- Ta1 Zr1 [R-3m]: DFT-PBEsol crystallographic density D$_x$ 11.36 g/cm³, average distance from each atom to its closest neighbor 3.027 angstrom, unit-cell parameter a 3.027 angstrom, c 15.03 angstrom, mean distance between the zirconium site and the 12 closest atoms 3.041 angstrom
- ErTaC2 [R-3m]: DFT-PBEsol crystallographic density D$_x$ 12.44 g/cm³, average distance from each atom to its closest neighbor 2.277 angstrom, unit-cell parameter a 3.236 angstrom, c 16.44 angstrom, mean distance between the tantalum site and the 6 closest atoms 2.233 angstrom
- Ag2 Au1 Sn1 [Pm]: DFT-PBE crystallographic density D$_x$ 11.34 g/cm³, average distance from each atom to its closest neighbor 2.962 angstrom, unit-cell parameter a 5.267 angstrom, b lattice parameter 4.904 angstrom, c 6.026 angstrom, β (conventional cell) 90.11 deg
- Al1 Cu1 Sn1 [I4mm]: DFT-PBEsol crystallographic density D$_x$ 6.565 g/cm³, average distance from each atom to its closest neighbor 2.682 angstrom, unit-cell parameter a 3.013 angstrom, c 11.66 angstrom, mean distance between the aluminum site and the 13 closest atoms 2.970 angstrom
- Hf5 S9 Se1 [P3m1]: PBE+D3(BJ) crystallographic density D$_x$ 6.403 g/cm³, average distance from each atom to its closest neighbor 2.544 angstrom, unit-cell parameter a 3.610 angstrom, c 28.94 angstrom, mean distance between the hafnium site and the 6 closest atoms 2.549 angstrom
- hexagonal Rb$_3$Sb [P6$_3$/mmc]: DFT-PBEsol crystallographic density D$_x$ 3.293 g/cm³, average distance from each atom to its closest neighbor 3.663 angstrom, unit-cell parameter a 6.291 angstrom, c 11.13 angstrom, average first-shell bond length around the Rb site 3.990 angstrom [experiment: a = 6.29, c = 11.17 Å (Na3As type); Rb3Sb (cubic): density = 3.64 g/cm³ (X-ray density)]
- rocksalt PbSe [Fm-3m]: DFT-PBE crystallographic density D$_x$ 7.926 g/cm³, average distance from each atom to its closest neighbor 3.106 angstrom, unit-cell parameter a 6.213 angstrom, mean distance between the lead site and the 6 closest atoms 3.106 angstrom [experiment: density = 8.15 g/cm³ (300 K), a = 6.14 Å (cubic)]
- GeBi2Se2Te2 [Imm2]: DFT-PBEsol crystallographic density D$_x$ 7.127 g/cm³, average distance from each atom to its closest neighbor 2.778 angstrom, unit-cell parameter a 5.911 angstrom, b lattice parameter 5.988 angstrom, c 11.90 angstrom, average first-shell bond length around the Bi site 2.969 angstrom
- Hf1 O6 Pb1 Sr1 Zr1 [I-4]: DFT-PBE crystallographic density D$_x$ 7.718 g/cm³, average distance from each atom to its closest neighbor 2.208 angstrom, unit-cell parameter a 5.818 angstrom, c 8.396 angstrom, mean distance between the hafnium site and the 6 closest atoms 2.097 angstrom
- CuS [P63mc]: DFT-PBE crystallographic density D$_x$ 4.466 g/cm³, average distance from each atom to its closest neighbor 2.257 angstrom, unit-cell parameter a 3.649 angstrom, c 12.33 angstrom, mean distance between the copper site and the 4 closest atoms 2.261 angstrom [experiment: CuS (covellite, P63/mmc): density = 4.68 g/cm³ (specific gravity)]
- Na2 O1 Se1 [P6$_3$mc]: DFT (LDA) crystallographic density D$_x$ 3.355 g/cm³, average distance from each atom to its closest neighbor 2.246 angstrom, unit-cell parameter a 4.159 angstrom, c 9.315 angstrom, average first-shell bond length around the Na site 2.763 angstrom
- Hf1 Nb1 Ni6 [P-6m2]: DFT-PBEsol crystallographic density D$_x$ 10.67 g/cm³, average distance from each atom to its closest neighbor 2.493 angstrom, unit-cell parameter a 5.131 angstrom, c 4.255 angstrom, mean distance between the niobium site and the 12 closest atoms 2.591 angstrom
- Pb1 Te2 Zn1 [P-6m2]: rev-vdW-DF2 crystallographic density D$_x$ 5.684 g/cm³, average distance from each atom to its closest neighbor 2.785 angstrom, unit-cell parameter a 4.348 angstrom, c 18.83 angstrom, average first-shell bond length around the Te site 2.823 angstrom
- wurtzite InAs [P6$_3$mc]: DFT-PBE crystallographic density D$_x$ 5.356 g/cm³, average distance from each atom to its closest neighbor 2.671 angstrom, unit-cell parameter a 4.357 angstrom, c 7.157 angstrom, mean distance between the arsenic site and the 4 closest atoms 2.673 angstrom [experiment: a = 4.274 Å (wurtzite); InAs (sphalerite, F-43m): density = 5.66 g/cm³]
- Mo1 Ni1 [R-3m]: DFT-PBEsol crystallographic density D$_x$ 9.854 g/cm³, average distance from each atom to its closest neighbor 2.640 angstrom, unit-cell parameter a 2.640 angstrom, c 12.95 angstrom, mean distance between the nickel site and the 12 closest atoms 2.641 angstrom
- B1 MgSe: DFT-PBEsol crystallographic density D$_x$ 4.242 g/cm³, average distance from each atom to its closest neighbor 2.724 angstrom, unit-cell parameter a 5.448 angstrom, shortest Mg nearest-neighbor distance 2.724 angstrom [experiment: density = 4.21 g/cm³ (rock salt), a = 5.452 Å (rock-salt)]
- Ge2 Ni6 Si1 [P-6]: DFT-PBEsol crystallographic density D$_x$ 8.620 g/cm³, average distance from each atom to its closest neighbor 2.342 angstrom, unit-cell parameter a 6.488 angstrom, c 2.777 angstrom, average first-shell bond length around the Ni site 2.481 angstrom
- Ru2PtNi2Si10 [R3m]: DFT-r2SCAN crystallographic density D$_x$ 6.143 g/cm³, average distance from each atom to its closest neighbor 2.369 angstrom, unit-cell parameter a 3.894 angstrom, c 49.12 angstrom, mean distance between the platinum site and the 8 closest atoms 2.482 angstrom
- Ge3 Se5 Sn2 [C2/m]: DFT-PBE crystallographic density D$_x$ 5.726 g/cm³, average distance from each atom to its closest neighbor 2.827 angstrom, unit-cell parameter a 13.71 angstrom, b lattice parameter 4.106 angstrom, c 10.05 angstrom, β (conventional cell) 119.4 deg
- Ti4Al2CN [P-3m1]: DFT-PBEsol crystallographic density D$_x$ 4.251 g/cm³, average distance from each atom to its closest neighbor 2.264 angstrom, unit-cell parameter a 3.006 angstrom, c 13.55 angstrom, mean distance between the titanium site and the 3 closest atoms 2.076 angstrom [experiment: Ti2AlC0.5N0.5 (alloy, 211 MAX phase, P63/mmc): density = 4.2 g/cm³]
- Li1 O6 Pb2 Re1 [Fm-3m]: DFT-r2SCAN crystallographic density D$_x$ 9.409 g/cm³, average distance from each atom to its closest neighbor 2.081 angstrom, unit-cell parameter a 7.919 angstrom, mean distance between the lead site and the 12 closest atoms 2.802 angstrom
- Al1 La2 O6 Sc1 [P4/mcc]: DFT-PBEsol crystallographic density D$_x$ 6.231 g/cm³, average distance from each atom to its closest neighbor 2.041 angstrom, unit-cell parameter a 5.466 angstrom, c 7.951 angstrom
- Pb2 S1 Se1 [P4/mmm]: DFT (LDA) crystallographic density D$_x$ 8.259 g/cm³, average distance from each atom to its closest neighbor 2.978 angstrom, unit-cell parameter a 4.211 angstrom, c 5.957 angstrom, mean distance between the lead site and the 6 closest atoms 2.978 angstrom
- Ge2 Sb1 Te5 Y1 [P3m1], P3m1-type order, 10% pairs of dissimilar atoms: rVV10 crystallographic density D$_x$ 5.717 g/cm³, average distance from each atom to its closest neighbor 2.982 angstrom, unit-cell parameter a 4.332 angstrom, c 35.53 angstrom
- Ba2AlTaSe6 [P4/mmm]: DFT-PBE crystallographic density D$_x$ 5.906 g/cm³, average distance from each atom to its closest neighbor 2.735 angstrom, unit-cell parameter a 5.104 angstrom, c 10.32 angstrom, mean distance between the tantalum site and the 6 closest atoms 2.553 angstrom
- Al1 K1 O6 Sc1 Ta1 [P4mm]: DFT-PBE crystallographic density D$_x$ 5.449 g/cm³, average distance from each atom to its closest neighbor 2.043 angstrom, unit-cell parameter a 3.907 angstrom, c 7.746 angstrom, mean distance between the scandium site and the 4 closest atoms 2.232 angstrom
- Ba1 F4 Pb1 [R-3m]: DFT-PBE crystallographic density D$_x$ 6.063 g/cm³, average distance from each atom to its closest neighbor 2.613 angstrom, unit-cell parameter a 4.348 angstrom, c 21.11 angstrom, mean distance between the barium site and the 8 closest atoms 2.690 angstrom
- Cd3 P2 Pd3 [Pm]: DFT-PBEsol crystallographic density D$_x$ 8.585 g/cm³, average distance from each atom to its closest neighbor 2.485 angstrom, unit-cell parameter a 5.779 angstrom, b lattice parameter 3.290 angstrom, c 7.702 angstrom, β (conventional cell) 108.4 deg
- Co1 Ni2 Pd1 [F-43m]: DFT-PBE crystallographic density D$_x$ 9.514 g/cm³, average distance from each atom to its closest neighbor 2.521 angstrom, unit-cell parameter a 5.823 angstrom, mean distance between the palladium site and the 8 closest atoms 2.521 angstrom
- MnAuP [P-62m]: DFT-PBEsol crystallographic density D$_x$ 10.37 g/cm³, average distance from each atom to its closest neighbor 2.400 angstrom, unit-cell parameter a 6.749 angstrom, c 3.445 angstrom, mean distance between the gold site and the 4 closest atoms 2.514 angstrom
- C4 Si2 Ta1 Zr5 [P-3m1]: DFT (LDA) crystallographic density D$_x$ 7.215 g/cm³, average distance from each atom to its closest neighbor 2.349 angstrom, unit-cell parameter a 3.258 angstrom, c 18.56 angstrom, average first-shell bond length around the Zr site 2.277 angstrom
- Ni1 P2 S4 [C2/m]: DFT-PBE crystallographic density D$_x$ 3.159 g/cm³, average distance from each atom to its closest neighbor 2.199 angstrom, unit-cell parameter a 13.79 angstrom, b lattice parameter 3.351 angstrom, c 6.365 angstrom, β (conventional cell) 117.2 deg